Computed values

With r2SCAN+rVV10, we obtain for a free-standing (-111) slab of monoclinic (P21/c) Hf0.5Zr0.5O2 with 6 cation layers (Hf/Zr alternate-plane ordering, clean, 2 Lu-for-Hf substitution and 1 V_O per 44 Å² surface unit cell, dopants in the subsurface cation plane (second from the surface)) (remark: this method missed its lab check; includes a move of the O vacancy to the surface) a segregation energy from the film's middle (negative if favorable) of -0.564 eV per Lu.